According to rev-vdW-DF2//r²SCAN+rVV10, MoO2Cl2 adsorbed on a full inhibitor layer of hexamethyldisilazane (bound by SiMe3(NHSiMe3) + H* → SiC3H9* + SiC3H11N; 2.8 per nm²) on OH-terminated amorphous SiO2 (4.1 OH nm⁻²) (1.45 nm² of surface per supercell) (remark: not checked against measurements; one patch of a glass that a learned potential made; the slab has a lower form) has a molecular adsorption energy (negative if bound) of -0.33 eV.
According to optB88-vdW//r²SCAN+rVV10, tetrakis(dimethylamido)hafnium adsorbed on a full inhibitor layer of (dimethylamino)trimethylsilane (bound by SiMe3(NMe2) → SiC5H14N* + ½ H2; 2.0 per nm²) on clean (110) surface of tungsten (1.48 nm² of surface per supercell) (remark: not checked against measurements) has a molecular adsorption energy (negative if bound) of -0.89 eV.